Simulation summary

## thermal Ni ALD on Ni(111) with Cp2Ni dosed first, O$_{2}$ second and CH$_{3}$OH third, doses: 10 Pa for 2 s then 100 Pa for 10 s then 100 Pa for 10 s, with 5 s purges
a mean-field microkinetic model on r2SCAN+rVV10//rev-vdW-DF2 (worse than guessing on published processes) results
remark: this model missed its lab check; the model has no sink for the precursor's carbon, so any that stays limits growth; saturation is unsure, as dense layers rebuild the surface; self-limited growth, with solid C favoured
net Ni growth per cycle (200 °C): 0.38 atoms/nm²

## thermal ALD of NiSi on Ni/Si-terminated NiSi(010) (axes b < a < c) from Ni(CO)4, then SiH3Cl, doses: 10 Pa for 2 s then 100 Pa for 10 s, with 5 s purges
a mean-field microkinetic model on rev-vdW-DF2 (worse than guessing on published processes) results
remark: this model missed its lab check; growth from the precursor alone may be false; the model has no sink for the precursor's carbon, so any that stays limits growth; saturation is unsure, as dense layers rebuild the surface; unlimited, CVD-like growth from an endless supply of gas, off the film's composition, with solid C favoured
net Ni growth per cycle (300 °C): 1200 atoms/nm²
net Si growth per cycle (300 °C): 2300 atoms/nm²
net Ni growth per cycle (400 °C): 10000 atoms/nm²
net Si growth per cycle (400 °C): 20000 atoms/nm²

## thermal atomic layer deposition of Ni$_{2}$Si on the Ni-terminated (100) surface of δ-Ni$_{2}$Si (lattice parameters b < a < c) by sequential exposure to Ni(CH$_{2}$CHCH$_{2}$)$_{2}$ and SiH$_{3}$CH$_{3}$, doses: 10 Pa for 2 s then 100 Pa for 10 s, with 5 s purges
a mean-field microkinetic model on rev-vdW-DF2 (worse than guessing on published processes) results
remark: this model missed its lab check; growth from the precursor alone may be false; the precursor already loosens a ligand as it lands; the model has no sink for the precursor's carbon, so any that stays limits growth; saturation is unsure, as dense layers rebuild the surface; unlimited, CVD-like growth from an endless supply of gas, off the film's composition, with solid C favoured; the amount may depend on the film's assumed reach
net Ni growth per cycle (300 °C): 540 atoms/nm²
net Si growth per cycle (300 °C): 1100 atoms/nm²